Computed values

crystal  system  method  Rh-Cl bond length (bond that breaks during the reaction) [angstrom]  Mayer bond order of the Rh–Cl bond broken in the reaction  Si-I bond length (bond that breaks during the reaction) [angstrom]  Mayer bond order of the Si–I bond broken in the reaction  Rh–I distance (bond formed in the reaction) [angstrom]  Mayer bond order of the new Rh–I bond made by the reaction
post-reaction complex for the gas-phase ligand metathesis RhCl3 + SiH2I2 → RhCl2I + SiH2ClI  spin-zero state  ωB97X-D3(BJ)  3.85  0.02  4.27  0.00  2.53  1.06